Compound	System	Method	Remark	Result
the aqueous equilibrium [Pb(H2O)6]²⁺ + HPO4²⁻ ⇌ [Pb(HPO4)(H2O)4] + 2 H2O	ligand, in any protonation state: phosphate	r2SCAN-D4/SMD//B3LYP-D4 with no outer waters	the same calculation in ωB97M-V/SMD missed its lab check; the method's mean absolute error on like measurements is 10.1 log units	log10 of the stability constant at 25 °C 14.7
reaction [Ba(H2O)9]²⁺ + C3H2O4²⁻ ⇌ [Ba(C3H2O4)(H2O)8] + H2O in aqueous solution	ligand, in any protonation state: malonate	ωB97M-V/SMD//B3LYP-D4 with no outer waters	this method missed its lab check; the method's mean absolute error on like measurements is 9.3 log units	log10 of the stability constant at 25 °C 3.9; standard free energy of reaction (ΔG°_r, 25 °C) -22.5 kJ mol⁻¹
aqueous complexation reaction [Rh(H2O)6]3+ + C6H5N3 = [Rh(C6H5N3)(H2O)5]3+ + H2O	ligand, in any protonation state: benzotriazole	r2SCAN-D4/SMD//B3LYP-D4 with no outer waters	the same calculation in ωB97M-V/SMD missed its lab check; the method's mean absolute error on like measurements is 10.1 log units	log10 of the stability constant at 25 °C 8.4
reaction [Hg(C3H4N2)(H2O)5]²⁺ + C3H4N2 ⇌ [Hg(C3H4N2)2(H2O)2]²⁺ + 3 H2O in aqueous solution	ligand, in any protonation state: imidazole	r2SCAN-D4/SMD//B3LYP-D4 with no outer waters	the same calculation in ωB97M-V/SMD missed its lab check; the method's mean absolute error on like measurements is 10.1 log units	log10 of the stability constant at 25 °C 11.1